crystal, symmetry, functional, remark, alloy formation enthalpy from the I-4 parent compounds MgGa2Te4 and MgAl2Te4 [meV atom⁻¹]
magnesium aluminum gallium telluride (MgAlGaTe4), "C2, no. 5", LDA, doubtful: it includes the strain energy of another functional's geometry, 2.414